First-principles data

At the r2SCAN level, PbHgSr (P63mc) shows an electrons per atom (filled shells, Hg 5d) of 9.9, a band centre from the Fermi level (filled shells, Hg 5d) of -7.93 eV, an electrons per atom (filled shells, Pb 6s) of 1.8, a band centre from the Fermi level (filled shells, Pb 6s) of -9.08 eV, an electrons per atom (filled shells, Pb 6p) of 3.8 and a band centre from the Fermi level (filled shells, Pb 6p) of -2.22 eV.
At the r2SCAN level, Zn9Au11Cu4 (Cmmm) shows an electrons per atom (filled shells, Cu 3d) of 9.8, a band centre from the Fermi level (filled shells, Cu 3d) of -2.63 eV, an electrons per atom (filled shells, Au 5d) of 9.8, a band centre from the Fermi level (filled shells, Au 5d) of -5.08 eV, an electrons per atom (filled shells, Zn 3d) of 10 and a band centre from the Fermi level (filled shells, Zn 3d) of -7.85 eV.
According to r2SCAN, MnTiAs (Pnma) has an electrons per atom (filled shells, Ti 3d) of 3.0, a band centre from the Fermi level (filled shells, Ti 3d) of -2.21 eV, an electrons per atom (filled shells, Mn 3d) of 5.8, a band centre from the Fermi level (filled shells, Mn 3d) of -2.40 eV, an electrons per atom (filled shells, As 4s) of 1.5 and a band centre from the Fermi level (filled shells, As 4s) of -12.61 eV.
According to r2SCAN, Sn2PtRh (Pmc21) has an electrons per atom (filled shells, Sn 5p) of 2.5 and a band centre from the Fermi level (filled shells, Sn 5p) of -3.64 eV.
According to r2SCAN, V2MoO8 (C2/m) has an electrons per atom (filled shells, V 3d) of 2.9, a band centre from the valence band top (filled shells, V 3d) of -3.81 eV, an electrons per atom (filled shells, Mo 4d) of 3.3, a band centre from the valence band top (filled shells, Mo 4d) of -4.71 eV, an electrons per atom (filled shells, O 2p) of 4.7 and a band centre from the valence band top (filled shells, O 2p) of -2.87 eV.
According to r2SCAN, ZnPd5Zr6 (P-1) has an electrons per atom (filled shells, Zr 4d) of 3.0, a band centre from the Fermi level (filled shells, Zr 4d) of -2.11 eV, an electrons per atom (filled shells, Pd 4d) of 9.2, a band centre from the Fermi level (filled shells, Pd 4d) of -3.79 eV, an electrons per atom (filled shells, Zn 3d) of 9.9 and a band centre from the Fermi level (filled shells, Zn 3d) of -7.31 eV.
At the r2SCAN level, Ag6SbF12 (R-3) shows an electrons per atom (filled shells, Ag 4d) of 9.8, a band centre from the Fermi level (filled shells, Ag 4d) of -1.47 eV, an electrons per atom (filled shells, Sb 5s) of 0.6, a band centre from the Fermi level (filled shells, Sb 5s) of -10.80 eV, an electrons per atom (filled shells, Sb 5p) of 0.8 and a band centre from the Fermi level (filled shells, Sb 5p) of -7.66 eV.
According to r2SCAN, Rh3LaAs2 (C2/m) has an electrons per atom (filled shells, La 5d) of 2.2, a band centre from the Fermi level (filled shells, La 5d) of -3.04 eV, an electrons per atom (filled shells, La 4f) of 0.2, a band centre from the Fermi level (filled shells, La 4f) of -2.04 eV, an electrons per atom (filled shells, Rh 4d) of 8.3 and a band centre from the Fermi level (filled shells, Rh 4d) of -2.70 eV.
At the r2SCAN+U+rVV10 level, TiK2RbCl6 (P1) shows an electrons per atom (filled shells, Rb 4p) of 6.0, a band centre from the valence band top (filled shells, Rb 4p) of -10.14 eV, an electrons per atom (filled shells, K 3p) of 6.0, a band centre from the valence band top (filled shells, K 3p) of -13.01 eV, an electrons per atom (filled shells, Ti 3d) of 2.4 and a band centre from the valence band top (filled shells, Ti 3d) of -2.50 eV.
At the r2SCAN level, In3Pd2Mg4 (C2/m) shows an electrons per atom (filled shells, Pd 4d) of 9.5, a band centre from the Fermi level (filled shells, Pd 4d) of -3.50 eV, an electrons per atom (filled shells, In 5s) of 1.4, a band centre from the Fermi level (filled shells, In 5s) of -5.87 eV, an electrons per atom (filled shells, In 5p) of 2.9 and a band centre from the Fermi level (filled shells, In 5p) of -2.83 eV.
According to r2SCAN, GaCu2Te2S (Cc) has an electrons per atom (filled shells, Cu 3d) of 9.7, a band centre from the Fermi level (filled shells, Cu 3d) of -2.35 eV, an electrons per atom (filled shells, Ga 4s) of 1.1, a band centre from the Fermi level (filled shells, Ga 4s) of -7.32 eV, an electrons per atom (filled shells, Ga 4p) of 1.9 and an electrons per atom (filled shells, Te 5s) of 1.7.
According to r2SCAN, Nb2ZrSi2 (P4/mbm) has an electrons per atom (filled shells, Zr 4d) of 3.1, a band centre from the Fermi level (filled shells, Zr 4d) of -2.34 eV, an electrons per atom (filled shells, Nb 4d) of 4.5, a band centre from the Fermi level (filled shells, Nb 4d) of -2.59 eV, an electrons per atom (filled shells, Si 3p) of 2.8 and a band centre from the Fermi level (filled shells, Si 3p) of -3.90 eV.
According to r2SCAN+U, Rb2VO8P2 (Pnma) has an electrons per atom (filled shells, Rb 4p) of 6.0, a band centre from the valence band top (filled shells, Rb 4p) of -9.74 eV, an electrons per atom (filled shells, V 3d) of 3.0, a band centre from the valence band top (filled shells, V 3d) of -3.30 eV, an electrons per atom (filled shells, P 3p) of 1.1 and a band centre from the valence band top (filled shells, P 3p) of -6.38 eV.
According to r2SCAN, Zn2Cu15Ba2 (R-3m) has an electrons per atom (filled shells, Ba 5p) of 6.0, a band centre from the Fermi level (filled shells, Ba 5p) of -13.48 eV, an electrons per atom (filled shells, Cu 3d) of 9.8, a band centre from the Fermi level (filled shells, Cu 3d) of -3.15 eV, an electrons per atom (filled shells, Zn 3d) of 10 and a band centre from the Fermi level (filled shells, Zn 3d) of -7.77 eV.
According to r2SCAN, B-type Tb2Si2O7 has an electrons per atom (filled shells, Tb 5d) of 1.1, a band centre from the valence band top (filled shells, Tb 5d) of -3.16 eV, an electrons per atom (filled shells, Si 3p) of 0.9, a band centre from the valence band top (filled shells, Si 3p) of -4.29 eV, an electrons per atom (filled shells, O 2p) of 5.0 and a band centre from the valence band top (filled shells, O 2p) of -2.65 eV.
According to r2SCAN, Zr4In2BN (P-3m1) has an electrons per atom (filled shells, B 2p) of 2.5, a band centre from the Fermi level (filled shells, B 2p) of -1.55 eV, an electrons per atom (filled shells, N 2p) of 4.0 and a band centre from the Fermi level (filled shells, N 2p) of -5.29 eV.
At the r2SCAN+rVV10 level, Mo2WTe4Se2 (P3m1) shows an electrons per atom (filled shells, W 5d) of 5.2, a band centre from the valence band top (filled shells, W 5d) of -2.42 eV, an electrons per atom (filled shells, Mo 4d) of 5.3, a band centre from the valence band top (filled shells, Mo 4d) of -2.79 eV, an electrons per atom (filled shells, Te 5s) of 1.8 and a band centre from the valence band top (filled shells, Te 5s) of -11.38 eV.
According to r2SCAN, CuMg2GaS4 (I-42m) has an electrons per atom (filled shells, Cu 3d) of 9.8, a band centre from the valence band top (filled shells, Cu 3d) of -0.95 eV, an electrons per atom (filled shells, Ga 4s) of 1.0, a band centre from the valence band top (filled shells, Ga 4s) of -8.34 eV, an electrons per atom (filled shells, Ga 4p) of 1.7 and an electrons per atom (filled shells, S 3p) of 5.1.
At the r2SCAN level, SnSr3Br4F4 (P4mm) shows an electrons per atom (filled shells, Sn 5s) of 1.9, a band centre from the valence band top (filled shells, Sn 5s) of -4.27 eV, an electrons per atom (filled shells, Sn 5p) of 0.9, a band centre from the valence band top (filled shells, Sn 5p) of -3.51 eV, an electrons per atom (filled shells, Br 4p) of 5.7 and a band centre from the valence band top (filled shells, Br 4p) of -1.63 eV.
At the r2SCAN level, NpPbRbO6 (Imma) shows an electrons per atom (filled shells, Np 6d) of 1.7, a band centre from the valence band top (filled shells, Np 6d) of -3.28 eV, an electrons per atom (filled shells, Np 5f) of 3.5, a band centre from the valence band top (filled shells, Np 5f) of -2.08 eV, an electrons per atom (filled shells, O 2p) of 4.6 and a band centre from the valence band top (filled shells, O 2p) of -2.03 eV.
According to r2SCAN, InCo2CrC (P4/mmm) has an electrons per atom (filled shells, In 5p) of 2.4, a band centre from the Fermi level (filled shells, In 5p) of -3.77 eV, an electrons per atom (filled shells, C 2p) of 3.4 and a band centre from the Fermi level (filled shells, C 2p) of -5.28 eV.
At the r2SCAN level, ordered Mg0.75Hg0.25 (P63/mmc) shows an electrons per atom (filled shells, Hg 5d) of 9.9 and a band centre from the Fermi level (filled shells, Hg 5d) of -8.35 eV.
At the r2SCAN+U level, Fe2ZnK3F9 (C2) shows an electrons per atom (filled shells, K 3p) of 6.0, a band centre from the valence band top (filled shells, K 3p) of -13.23 eV, an electrons per atom (filled shells, Zn 3d) of 10, a band centre from the valence band top (filled shells, Zn 3d) of -5.48 eV, an electrons per atom (filled shells, Fe 3d) of 6.1 and a band centre from the valence band top (filled shells, Fe 3d) of -3.28 eV.
According to r2SCAN, IrNi2Hf5 (I4/mcm) has an electrons per atom (filled shells, Hf 5d) of 3.1, a band centre from the Fermi level (filled shells, Hf 5d) of -2.29 eV, an electrons per atom (filled shells, Ni 3d) of 8.8, a band centre from the Fermi level (filled shells, Ni 3d) of -2.50 eV, an electrons per atom (filled shells, Ir 5d) of 7.8 and a band centre from the Fermi level (filled shells, Ir 5d) of -3.61 eV.
At the r2SCAN level, NaAgPtF6 (P-31c) shows an electrons per atom (filled shells, Ag 4d) of 9.9, a band centre from the valence band top (filled shells, Ag 4d) of -0.81 eV, an electrons per atom (filled shells, Pt 5d) of 7.4, a band centre from the valence band top (filled shells, Pt 5d) of -3.87 eV, an electrons per atom (filled shells, F 2p) of 5.6 and a band centre from the valence band top (filled shells, F 2p) of -4.32 eV.
At the r2SCAN level, BiPb2Ba3O9 (P-1) shows an electrons per atom (filled shells, Ba 5p) of 5.9, a band centre from the Fermi level (filled shells, Ba 5p) of -12.09 eV, an electrons per atom (filled shells, Pb 6s) of 1.0, a band centre from the Fermi level (filled shells, Pb 6s) of -7.85 eV, an electrons per atom (filled shells, Pb 6p) of 0.9 and a band centre from the Fermi level (filled shells, Pb 6p) of -4.55 eV.
At the r2SCAN level, Pt5Ba4P5 (Cmcm) shows an electrons per atom (filled shells, Ba 5p) of 6.0, a band centre from the Fermi level (filled shells, Ba 5p) of -13.17 eV, an electrons per atom (filled shells, Pt 5d) of 9.1, a band centre from the Fermi level (filled shells, Pt 5d) of -3.25 eV, an electrons per atom (filled shells, P 3p) of 4.0 and a band centre from the Fermi level (filled shells, P 3p) of -3.63 eV.
According to r2SCAN+rVV10, Ba8As3PBr4 (R-3m) has an electrons per atom (filled shells, P 3p) of 5.0, a band centre from the valence band top (filled shells, P 3p) of -0.39 eV, an electrons per atom (filled shells, Br 4p) of 5.8 and a band centre from the valence band top (filled shells, Br 4p) of -4.19 eV.
At the r2SCAN+rVV10 level, AgFeSb6 (C2/m) shows an electrons per atom (filled shells, Fe 3d) of 7.1, a band centre from the Fermi level (filled shells, Fe 3d) of -1.72 eV, an electrons per atom (filled shells, Ag 4d) of 9.7, a band centre from the Fermi level (filled shells, Ag 4d) of -5.78 eV, an electrons per atom (filled shells, Sb 5s) of 1.7 and a band centre from the Fermi level (filled shells, Sb 5s) of -9.50 eV.
According to r2SCAN+rVV10, GaYF6 (C2/m) has an electrons per atom (filled shells, F 2p) of 5.6 and a band centre from the valence band top (filled shells, F 2p) of -1.55 eV.
At the r2SCAN level, Os2La3O10 (C2/m) shows an electrons per atom (filled shells, La 5d) of 1.1, a band centre from the valence band top (filled shells, La 5d) of -3.97 eV, an electrons per atom (filled shells, La 4f) of 0.2, a band centre from the valence band top (filled shells, La 4f) of -2.92 eV, an electrons per atom (filled shells, Os 5d) of 5.2 and a band centre from the valence band top (filled shells, Os 5d) of -5.39 eV.
According to r2SCAN, EuH2SiO4 (I-42d) has an electrons per atom (filled shells, Si 3p) of 0.9, a band centre from the valence band top (filled shells, Si 3p) of -8.72 eV, an electrons per atom (filled shells, O 2p) of 5.0 and a band centre from the valence band top (filled shells, O 2p) of -7.24 eV.